Calculated properties

AgNbSe3 (space group Cmcm), (100) surface plane, 6.9 Å film
functional: GAM
electron affinity: 4.9 eV

Hf2Co2In (space group P4/mbm)
functional: r2SCAN
density of states within about 0.2 eV of the Fermi level: 0.801 states/eV per atom

MgLaIrSi2 (space group I-4m2), (100) surface plane, 6.2 Å film
functional: HSE06
remark: doubtful: it includes the strain energy of another functional's geometry
surface energy: 1.6 J/m²

InAlSe2 (space group P-1)
functional: PBEsol
formation energy: -0.6 eV per atom

HfZr2NbN4 (space group R-3m), C substituting for N (next to 3 Hf and 3 Zr), 6.25% C
functional: SG4
density of states within about 0.4 eV of the Fermi level: 0.317 states/eV per atom

chalcopyrite BeSiN2 (space group I-42d)
functional: r2SCAN
electron effective mass: 0.36 electron masses

Sc4AuGa3 (space group P4/mmm), neutral scandium antisite on the gallium site (ScGa) (site 1 of 2), 32-atom cell, from the pure elements
functional: PBEsol
remark: doubtful
formation energy: 1.2 eV

ScCuOS (space group P4/nmm)
functional: LDA
computed band gap: 1.3 eV

CdZn7SeTe7 (space group Pm), neutral vacancy on the tellurium sublattice (VTe) (site 1 of 7), 32-atom cell
functional: HSE06
computed widest gap near the Fermi level: 1.201 eV
computed gap between filled and empty levels: 1.201 eV

Pd2AgCu3 (space group P4/mmm), (101) surface, 8.5 Å film
functional: TM
remark: doubtful: it includes the strain energy of another functional's geometry
surface energy: 2.1 J/m²

BaSnO3 (space group Imma)
functional: PBEsol
lattice constant a: 5.828 Å
lattice constant b: 8.237 Å
lattice constant c: 5.838 Å

Cd4AsSe2I (space group I-42m), (100) surface plane, 15.6 Å film
functional: PBEsol
electron affinity: 4.2 eV

Sr2HgAsSb (space group Cmc21)
functional: MACE-MPA-0 (machine-learned potential)
volume: 31 Å³ per atom

Ta2Ru2GaAl (space group Amm2)
functional: HISS
volume: 15 Å³ per atom

Ca2LaYIr2Zn2 (space group C2)
functional: HSE06
volume: 24 Å³ per atom

Zr4CoAg (space group P4/mmm), (110) surface plane, 9.0 Å film
functional: HSE12s
density of states within about 0.2 eV of the Fermi level: 0.663 states/eV per atom
largest spin moment on one atom: 1.880 μB